Computed values

dehydrated a-SiO2 (strained, exposed Si sites, 1.4 free OH nm⁻²), surface O atom (bonded to O and Si; 0.7 Å below the adsorbate-free surface's top heavy atom; one of 2 alike) beside reacted F2 (split into 2 × F (on Si)), areal coverage of 0.69 per square nanometer by r2SCAN+rVV10 (remark: one small patch, and a learned potential made the glass; the surface is metastable, as it has a lower form; other products may be lower) -> bond length O-O 1.48 Å, bond length O-Si 1.66 Å
first transition state in the aqueous cleavage of the Si-Si bond of Si(OSiH3)(SiH3)(OH)-SiH3 (a cluster model of silicon with oxygen) by HF, 3 further explicit waters, etchant at 1 mol/L, associative path; at this point: Si-F forms and 2 H transfers by ωB97M-V/SMD//B3LYP-D4 -> Si-Si Wiberg bond order (bond to the leaving group) 0.92, intrinsic atomic orbital charge on the central Si 1.09 e, intrinsic atomic orbital charge on the leaving Si 0.33 e, Si-F Wiberg bond order (forming bond) 0.26
CHCHO adsorbed on the Mo (321) facet by rev-vdW-DF2 (remark: this method missed its lab check) -> formation energy (against CH4(g), H2O(g) and H2(g)) 0.68 eV
aqueous cleavage of the B-O bond of [B(OH)F2-OSiH3]⁻ (a cluster model of borosilicate glass) by F⁻, explicit solvation by 3 extra waters, 1 molar etchant, dissociative channel by ωB97M-V/C-PCM//B3LYP-D4 (remark: this method missed its lab check; the change with temperature is unreliable; continuum solvation is poor at so high a charge) -> log10 of the Eyring rate per bond in s⁻¹ (80 °C, 1 mol/L of etchant) -8.3
a-In2O3, O atom (bonded to 3 In at 2.10 to 2.16 Å), defect-free, melt-quenched sample 3 by LAK on r2SCAN geometries (remark: such values missed their lab check; a learned potential made the glass) -> quadrupole coupling C_Q of ¹⁷O 3.71 MHz
β-Si3N4 (P63/m), Si on N's site next to a vacancy of N, charge +2, C1 symmetry by HSE06 at r2SCAN's lattice -> bond length Si-N (at the defect) 1.921 Å
interstitial H near the GeO2/Ge(001) interface, Δz = 4.2 Å into Ge from interface 1, 2 Ge bonded in the +1 state, 1 Ge in the -1 state by r²SCAN (remark: one site in one model; its rebonding leaves an atom further out short of a bond; the same calculation in HSE06 missed its lab check) -> effective correlation energy U (charge 0) 0.08 eV
single Cu adatom on W(110) with Ge in a quarter of its top layer by transition-state theory on r2SCAN+rVV10 (remark: not checked against measurements; the added element's arrangement is assumed) -> rate per path of hopping in the easiest direction (25 °C) 200 s⁻¹, rate per path of hopping in the easiest direction (100 °C) 20000 s⁻¹, rate per path of hopping in the easiest direction (250 °C) 3.8e+06 s⁻¹, rate per path of hopping in the easiest direction (400 °C) 7.1e+07 s⁻¹